DFT results

r2SCAN with HSE06 band edges predicts that F on the Se site in ZnBe2Se3 (No. 9) (4a site (0.14, 0.1, 0.39), most favorable growth conditions for the defect) has an energy of defect formation with the Fermi level at the gap centre of 2.19 eV.